First-principles data

compound, symmetry, system, functional, remark, result
Mn₃Rh, -, "film with its surfaces parallel to the (111) planes, about 8 Å thick, with Ir for the outermost Mn", optPBE-vdW, doubtful, average DOS within approximately ±0.2 eV of the Fermi level 1.220 states/eV per atom
Sc₅IrNi₄, #123, -, PBEsol, -, average DOS within approximately ±0.2 eV of the Fermi level 0.608 states/eV per atom
Sc3RhGa2, P4/mmm, "(110) surface, 7.0 Å film", optB88-vdW, -, average DOS within approximately ±0.2 eV of the Fermi level 1.008 states/eV per atom
MoRh₄, #87, "(110) face, 12.8 Å film", optB86b-vdW, -, average DOS within approximately ±0.2 eV of the Fermi level 1.231 states/eV per atom
TaAlSi, -, "film with its surfaces parallel to the (0001) planes, about 11 Å thick, with In for the outermost Al", LDA, -, average DOS within approximately ±0.2 eV of the Fermi level 0.496 states/eV per atom
LaTa₂Fe₃, #123, "(110) face, 4.3 Å film", r2SCAN, -, average DOS within approximately ±0.2 eV of the Fermi level 0.825 states/eV per atom; degree of spin polarisation around EF -23.81 %; maximum local spin moment 2.396 Bohr magnetons
Y2CuGa, P4/mmm, "(110) surface, 12.1 Å film", HSE06, -, average DOS within approximately ±0.2 eV of the Fermi level 0.566 states/eV per atom
Ti₂Ni₃Cu, #164, -, HSE06, -, average DOS within approximately ±0.2 eV of the Fermi level 0.630 states/eV per atom
Sc₄TiIn₅, #123, "(110) face, 8.8 Å film", PBEsol, doubtful: two programs disagree under PBEsol, average DOS within approximately ±0.2 eV of the Fermi level 1.043 states/eV per atom; maximum local spin moment 0.472 Bohr magnetons
Co4Pt5Zn, P4/mmm, "(110) surface, 3.8 Å film", r2SCAN+rVV10, -, average DOS within approximately ±0.2 eV of the Fermi level 0.786 states/eV per atom; degree of spin polarisation around EF -62.78 %; maximum local spin moment 2.282 Bohr magnetons
Ag₄CuAl₃, #10, "(110) face, 4.9 Å film", N12, -, average DOS within approximately ±0.2 eV of the Fermi level 0.338 states/eV per atom
Sc2RuZn2, I4/mmm, "(110) surface, 4.5 Å film", HSE06, doubtful, average DOS within approximately ±0.2 eV of the Fermi level 0.623 states/eV per atom
Nb₈Ge, #69, "(010) face, 9.7 Å film", HISS, -, average DOS within approximately ±0.2 eV of the Fermi level 0.727 states/eV per atom
BaMgAuZn, #160, "(11-20) face, 9.4 Å film", mBEEF, -, average DOS within approximately ±0.2 eV of the Fermi level 0.671 states/eV per atom
PdSbF₆, #225, "(001) face, 8.3 Å film", r2SCAN, -, average DOS within approximately ±0.2 eV of the Fermi level 0.753 states/eV per atom
3R-calcium digermanide, -, "(11-20) face, 7.9 Å film", PBEsol, -, average DOS within approximately ±0.2 eV of the Fermi level 0.529 states/eV per atom
La₂Ir, #164, -, WC, -, average DOS within approximately ±0.2 eV of the Fermi level 0.760 states/eV per atom; Fermi velocity averaged over the Fermi surface 4.012 10⁵ m/s
MgNi₃, #194, -, LDA, -, average DOS within approximately ±0.2 eV of the Fermi level 1.062 states/eV per atom; degree of spin polarisation around EF -42.88 %; maximum local spin moment 0.368 Bohr magnetons; MCA energy (positive for easy-axis anisotropy) -0.033 meV/atom; magnetocrystalline anisotropy constant K (K > 0 for an easy axis) -0.465 MJ/m³; M_orb for the most magnetic atomic species 0.029 Bohr magnetons
BaAu₂InSn, #119, "(100) face, 9.3 Å film", PBEsol, doubtful, average DOS within approximately ±0.2 eV of the Fermi level 0.484 states/eV per atom
Hf2GaN, R3m, "(11-20) surface, 4.8 Å film", r2SCAN, -, average DOS within approximately ±0.2 eV of the Fermi level 0.598 states/eV per atom
RuRh3, P63/mmc, "(10-10) surface, 9.3 Å film", r2SCAN, doubtful, average DOS within approximately ±0.2 eV of the Fermi level 1.661 states/eV per atom
Ta₂Nb₅, #166, "(10-11) face, 7.9 Å film", LDA, -, average DOS within approximately ±0.2 eV of the Fermi level 1.307 states/eV per atom
MoRuAl₄, #65, "(010) face, 16.9 Å film", vdW-DF-cx, -, average DOS within approximately ±0.2 eV of the Fermi level 0.632 states/eV per atom
Pt₃Cu₄, #12, -, HSE06, -, average DOS within approximately ±0.2 eV of the Fermi level 0.334 states/eV per atom